With DFT-r2SCAN, we obtain for L12 ScGa3 (Pm-3m, no. 221) (remark: metallic, and in good metals electrons carry most of the heat) an electronic thermal conductivity from the Wiedemann–Franz law at 300 K of 58 W m⁻¹ K⁻¹, a Pugh's ratio B/G of 2.08, a longitudinal acoustic velocity of 4.67 km s⁻¹, a shear sound velocity of 2.53 km s⁻¹, an average elastic wave velocity vm of 2.82 km s⁻¹, a Debye characteristic temperature of 328 K and a minimum phonon thermal conductivity of 0.82 W m⁻¹ K⁻¹.

With DFT-r2SCAN, we obtain for intermetallic Y4Co3Ga16 (P4/mmm, no. 123) (remark: metallic, and in good metals electrons carry most of the heat) an electronic thermal conductivity from the Wiedemann–Franz law at 300 K of 28 W m⁻¹ K⁻¹, a Pugh's ratio B/G of 1.48, a longitudinal acoustic velocity of 5.15 km s⁻¹, a shear sound velocity of 3.07 km s⁻¹, an average elastic wave velocity vm of 3.40 km s⁻¹, a Debye characteristic temperature of 392 K and a minimum phonon thermal conductivity of 0.95 W m⁻¹ K⁻¹.

With DFT-r2SCAN, we obtain for Sc2VC2 (C2/c) (remark: metallic, and in good metals electrons carry most of the heat) an electronic thermal conductivity from the Wiedemann–Franz law at 300 K of 19 W m⁻¹ K⁻¹, a Pugh's ratio B/G of 1.35, a longitudinal acoustic velocity of 8.33 km s⁻¹, a shear sound velocity of 5.09 km s⁻¹, an average elastic wave velocity vm of 5.62 km s⁻¹, a Debye characteristic temperature of 702 K and a minimum phonon thermal conductivity of 1.8 W m⁻¹ K⁻¹.

With DFT-r2SCAN, we obtain for Ni2HfGe (nickel hafnium germanide) (P63/mmc, no. 194) (remark: metallic, and in good metals electrons carry most of the heat) an electronic thermal conductivity from the Wiedemann–Franz law at 300 K of 26 W m⁻¹ K⁻¹, a Pugh's ratio B/G of 2.02, a longitudinal acoustic velocity of 5.29 km s⁻¹, a shear sound velocity of 2.89 km s⁻¹, an average elastic wave velocity vm of 3.22 km s⁻¹, a Debye characteristic temperature of 398 K and a minimum phonon thermal conductivity of 1.1 W m⁻¹ K⁻¹.

Calculations on intermetallic TaV2Ga (P4/mmm, no. 123) with DFT-r2SCAN (remark: metallic, and in good metals electrons carry most of the heat) yield an electronic thermal conductivity from the Wiedemann–Franz law at 300 K of 23 W m⁻¹ K⁻¹, a Pugh's ratio B/G of 1.63, a longitudinal acoustic velocity of 5.20 km s⁻¹, a shear sound velocity of 3.02 km s⁻¹, an average elastic wave velocity vm of 3.35 km s⁻¹, a Debye characteristic temperature of 403 K and a minimum phonon thermal conductivity of 1.0 W m⁻¹ K⁻¹.

Calculations on Y3Mg2In (P-3m1) with DFT-r2SCAN (remark: metallic, and in good metals electrons carry most of the heat) yield an electronic thermal conductivity from the Wiedemann–Franz law at 300 K of 16 W m⁻¹ K⁻¹, a Pugh's ratio B/G of 1.62, a longitudinal acoustic velocity of 4.60 km s⁻¹, a shear sound velocity of 2.68 km s⁻¹, an average elastic wave velocity vm of 2.97 km s⁻¹, a Debye characteristic temperature of 295 K and a minimum phonon thermal conductivity of 0.62 W m⁻¹ K⁻¹.

Calculations on intermetallic Mg2Zr3Pd3 (P63/mcm, no. 193) with DFT-r2SCAN (remark: metallic, and in good metals electrons carry most of the heat) yield an electronic thermal conductivity from the Wiedemann–Franz law at 300 K of 6.0 W m⁻¹ K⁻¹, a Pugh's ratio B/G of 5.04, a longitudinal acoustic velocity of 4.51 km s⁻¹, a shear sound velocity of 1.79 km s⁻¹, an average elastic wave velocity vm of 2.02 km s⁻¹, a Debye characteristic temperature of 226 K and a minimum phonon thermal conductivity of 0.64 W m⁻¹ K⁻¹.

Calculations on CaPd2AsP (I4mm, no. 107) with DFT-r2SCAN (remark: metallic, and in good metals electrons carry most of the heat) yield an electronic thermal conductivity from the Wiedemann–Franz law at 300 K of 30 W m⁻¹ K⁻¹, a Pugh's ratio B/G of 2.68, a longitudinal acoustic velocity of 4.90 km s⁻¹, a shear sound velocity of 2.45 km s⁻¹, an average elastic wave velocity vm of 2.75 km s⁻¹, a Debye characteristic temperature of 313 K and a minimum phonon thermal conductivity of 0.80 W m⁻¹ K⁻¹.